Computed values

rVV10 gives C<sub>24</sub>H<sub>12</sub>Cl<sub>4</sub>N<sub>4</sub>O<sub>2</sub>S<sub>8</sub> (P-1, triclinic) (at 2 GPa) a lowest optical phonon at the zone centre (negative if imaginary) of 48.77 cm⁻¹.